[PET-OMat-S (machine-learned potential)] Al₂CuAgNi₄ [R3̄m]: mean atomic volume = 12 A^3/atom
[HSE] Ga4Al2N3AsP2 [R3], +2.4% biaxial strain in the (0001) plane: density of electronic states g(E) within roughly 0.4 eV on either side of the Fermi level = 0.043 states/eV per atom
[N12] Lu₄Sb₂BiAs [R3m], R3m order with 30% unlike pairs: density of electronic states g(E) within roughly 0.4 eV on either side of the Fermi level = 0.193 states/eV per atom
[HSE] Sr₄PBiS [I4mm], at 1 GPa: calculated Eg (direct) = 1.128 eV, hole effective mass (harmonic mean over directions) = 0.488 m0
[HSE12s] Ni₂Co₃Mn₃ [Immm]: density of electronic states g(E) within roughly 0.2 eV on either side of the Fermi level = 0.552 states/eV per atom, spin polarisation in the vicinity of the Fermi level = -64.81 %, largest single-site spin moment (m_max) = 3.814 μ_B
[MACE-MPA-0 (machine-learned potential)] NbTlBa₂O₆ [R3̄], +1.6% uniaxial strain along [0001]: E(ε) − E(0) = 1.627 meV atom⁻¹, tension-positive uniaxial stress = 2.063 GPa
[GGA-PBEsol] InCuPd₂ [P4/mmm], -1% biaxial strain in the (110) plane: mean atomic volume = 15 A^3/atom
[PET-OMat-S (machine-learned potential)] Zn₂Pb₃Te₅ [R3̄m] (remark: without LO-TO splitting): highest optical phonon frequency at Γ = 120 cm-1
[PET-OMat-S (machine-learned potential)] half-Heusler CuMgSb, +3% biaxial strain in the (001) plane (remark: without LO-TO splitting): highest optical phonon frequency at Γ = 221 cm-1
[GGA-PBEsol] Fe₆MnGe [P6̄m2], +3.6% uniaxial strain along [11-20] (remark: doubtful): mean atomic volume = 11 A^3/atom
[MS1] KCsTeSe [P3m1]: mean atomic volume = 46 A^3/atom
[HSE] IrLiSi₂O₆ [R3]: calculated Eg (direct) = 4.711 eV, hole effective mass (harmonic mean over directions) = 2.777 m0
[PET-OMAD-S (machine-learned potential)] Sc3InAl2N6 [Amm2], -2.4% uniaxial strain along [010]: mean atomic volume = 10 A^3/atom
[DFT-LDA] Sr2Pt3AuSn4 [P-4m2] (remark: doubtful): density of electronic states g(E) within roughly 0.2 eV on either side of the Fermi level = 0.419 states/eV per atom
[HSE] SnCoCuAg [Pmmm], +1.5% shear strain between [010] and [100] (remark: without LO-TO splitting): highest optical phonon frequency at Γ = 212 cm-1
[PET-OMAD-S (machine-learned potential)] AlAgF6 [R-3], -1% uniaxial strain along [0001]: mean atomic volume = 12 A^3/atom